DFT results

titanium trialuminide [I4/mmm], anti-site disordering, D022 structure, Bragg-Williams order parameter 0.50 (1 = perfect order, 0 = random), initialized ferromagnetically
functional: PBEsol
remark: a cell changed shape, which a film might not allow; relaxed without spin
rough proportion of the projected density of states (PDOS) at the Fermi energy due to titanium: 85 %
rough proportion of the projected density of states (PDOS) at the Fermi energy due to aluminum: 15 %

dititanium nitride [P42/mnm], bismuth diffusion by exchange with a vacancy, at a Ti lattice site with a paired Ti vacancy, rich limits bounded by the pure elements or by spontaneously forming vacancies, no competing compounds included
functional: PBEsol on r2SCAN geometries
remark: the same calculation in r2SCAN missed its lab check; diffusion in real samples may be far faster
diffusion activation energy at the equilibrium vacancy concentration under Ti-rich conditions: 4.34 eV
diffusion activation energy at the equilibrium vacancy concentration under N-rich conditions: 2.14 eV

rutile SnO2(110) hydroxylated with 4.7 terminal + 4.7 bridging OH nm⁻², with 2.3 OH nm⁻² exchanged for Br, surface area of 1.29 nm² per cell
functional: r2SCAN+rVV10
remark: sensitive to the slab's thickness
vacuum level offset between the modified and unmodified surfaces (modified minus unmodified), referenced to the bulk-like region of the slab: 0.48 eV

initially bare ZrN(100), after adsorbing 1.2 I per nm², reaction I(g) → I(surface), 0.84 nm² cell
functional: rev-vdW-DF2//r2SCAN+rVV10
remark: not checked against measurements
mean differential reaction energy over the range from zero to this coverage: -3.56 eV

pristine α-Al2O3(1-102), ordered monolayer of the thiol C18H38S (R-SH → RS* + H*, R = octadecyl, H* on a surface anion), 2.74 × 10¹⁴ molecules/cm², 2 per cell
functional: optB88-vdW on rev-vdW-DF2 geometries
remark: this kind of calculation missed its lab check; such changes were mostly too negative
work function shift ΔΦ on coating (vacuum-level step, excluding band bending): 0.14 eV

three-coordinated Si defect (2 × N, 1 × O neighbors) near the interface of Si(001) with Si4O5N2, 1.9 Å into the amorphous Si4O5N2 from interface 1, total charge 0, reaction: Si-Cl + H2O → Si-OH + HCl
functional: HSE06
remark: one path at one site in one model; more than one step, with one saddle converged; not checked against measurements
forward activation energy: 1.77 eV
back-reaction barrier, Eb,rev: 2.11 eV

4H-silicon carbide, ruthenium replacing silicon (Ru_Si), at a hexagonal (h) Si lattice site, total spin moment 0 μB in the 0 charge state and 1 μB in the -1 charge state
functional: DD-r2SCAN
mass-weighted atomic displacement between the relaxed 0 and -1 charge states: 0.58 amu^½ Å
maximum displacement of any atom between the q = 0 and q = -1 geometries: 0.08 Å

tungsten [Pm-3n], iridium diffusion by exchange with a vacancy, occupying the W lattice site, associated with a missing W atom
functional: r2SCAN
remark: not checked against measurements
migration energy for three-dimensional diffusion: 3.61 eV
E_saddle,max (solute hops) − E_min (solute–vacancy pair): 3.54 eV
solute–vacancy binding enthalpy at 0 K (positive when the pair is bound): 0.37 eV

reaction Ni(CH2CHCH2)(Cp)* → Ni(CH2CHCH2)* + (Cp)* on Ni/Si-terminated NiSi(111) precovered with 1.7 CH2CHCH2 per nm², in-plane cell area 1.16 nm²
functional: optB88-vdW//rev-vdW-DF2
remark: the same calculation in rev-vdW-DF2 missed its lab check on clean surfaces' barriers; no saddle, and the path may rise further
peak energy of the proposed reaction pathway with respect to the adsorbed reactant: 0.29 eV
barrier along the proposed path, relative to the gas-phase reactant: -1.72 eV

ordered ZnSe0.25S0.75 [P-43m], arsenic replacing zinc (As_Zn), ordered phase of the alloy
functional: r2SCAN
number of unpaired electrons in the +2 charge state: 1
number of unpaired electrons in the +1 charge state: 0.0
number of unpaired electrons in the 0 charge state: 1
number of unpaired electrons in the -1 charge state: 0.0
m_loc(As), q = +2, PAW-sphere projection: 0.09 μB
m_loc(As), q = 0, PAW-sphere projection: 0.32 μB

β-Si3N4(0001) with surface densities of 6.0 nm⁻² for NH2 and 6.0 nm⁻² for NH, band of the N-H stretch of weakly hydrogen-bonded NH bonded to two Si (mixed with the antisymmetric N-H stretch of weakly hydrogen-bonded NH2 bonded to Hf and Si; one mode per cell) at the reacting site after the step N-H* + Hf(NMe2)4 → N-Hf(NMe2)3* + HNMe2, in-plane cell area of 1.5 nm²
functional: r2SCAN+rVV10
remark: such values missed their lab check in r2SCAN+rVV10; the product may have lower forms
harmonic frequency ω: 3520 1/cm
harmonic frequency ω of the deuterated analog (D for H): 2573 1/cm

second transition state in the aqueous oxidation of the Si-H bond of Si(SiH3)(OH)2-H (a cluster model of silicon) by peracetic acid, 3 further explicit waters, etchant at 1 mol/L, multistep oxidation; at this point: H-O forms, Si-H breaks and O-O breaks
functional: B3LYP-D4/C-PCM
d(Si–H) for the bond to the leaving group: 1.555 Å
magnitude of the imaginary frequency ν‡: 530 1/cm

amorphous In-Ga-Zn oxide (In:Ga:Zn = 1:2:1), In atom (bonded to 5 O; 3.56 Å from the defect) at interstitial H (charge -1; as H on metal; nearest metals Zn at 1.6 Å, Ga at 1.9 Å, Ga at 3.0 Å, Ga at 3.1 Å and Ga at 3.2 Å)
functional: r2SCAN
remark: not checked against measurements; a learned potential made the glass; usually not the lowest form at this charge; without the cell's charged background, about 0.2 eV higher per unit of positive charge; with the core hole its sign may differ
initial-state indium 1s core-electron binding energy minus its mean value in the film without defects: 0.06 eV
initial-state contribution to the In 1s binding energy shift, referenced to the same atom with no defect present: -0.16 eV

ordered Ga0.875Al0.125As [F-43m], nitrogen in an interstitial position (N_i), ordered alloy, at the chemical-potential limit that minimizes the defect formation energy, μ_N = -2.01 eV referenced to the element
functional: r2SCAN with HSE06 band edges
remark: a lower state may be missing; not checked against measurements
defect formation energy of the +1 charge state for EF at the valence band edge: 4.28 eV
defect formation energy of the 0 charge state for EF at the valence band edge: 4.30 eV
defect formation energy of the -1 charge state for EF at the valence band edge: 5.07 eV
defect formation energy of the -3 charge state for EF at the valence band edge: 8.64 eV
defect formation energy E^f for a mid-gap Fermi level: 4.30 eV

monoclinic hafnia, copper in an interstitial position next to carbon replacing oxygen (Cu_i–C_O), charge 0, spin 1/2, on the O site with 4 Hf at a mean 2.20 Å, about C1 symmetry, nucleus: Cu with 1 C at 1.87 Å, 2 O at 1.91 to 1.98 Å and 3 Hf at 2.59 to 2.72 Å, part of the defect, 1.87 Å from the atom with the most spin
functional: HSE06
remark: transition-metal guests' couplings missed their lab check; the orbital term is left out, and may be large
dipolar ⁶³Cu hyperfine coupling A_dip (A∥ = A_iso + 2A_dip): -48.2 MHz

diamond cubic silicon, lithium in an interstitial position next to a substitutional gold impurity (Li_i–Au_Si), N↑ − N↓ equivalent to 2 μB at q = 0 and 1 μB at q = -1
functional: r2SCAN
remark: the spin is unsure; such barriers missed their lab check, and real ones can be far lower
ΔEb for h⁺ capture (Marcus), initial charge state -1: 0.83 eV